Calculated properties

| Crystal | Symmetry | System | lab value | Method | Remark | Result |
|---|---|---|---|---|---|---|
| spinel Er₂CdS₄ | - | r²SCAN-relaxed geometry | optical gap 1.8 eV (spinel, approximate, optical absorption) | G₀W₀@HSE06 | 4f levels left out | calculated band gap 2.96 eV |
| Hf2SnC MAX phase | P63/mmc | - | - | MS2 | - | volume 17.1 Å³/atom |
| STGS (Sr₃Ga₃TaSi₂O₁₄) | P321, #150 | - | - | r2SCAN0 | - | formation energy -2.98 eV/atom |
| Ce₇Ni₃ | P6₃mc, #186 | - | - | vdW-DF3-opt2 | - | formation energy -0.15 eV/atom |